First-principles data

Formula	Space group	System	Method	Result
V3WCN2	#44	-	PET-OMAD-S (machine-learned potential)	formation enthalpy -0.79 eV atom⁻¹
In4GaN5	#87	-1.6% uniaxial strain along [100]	hybrid DFT (HSE06)	atomic volume 11.8 Å3/atom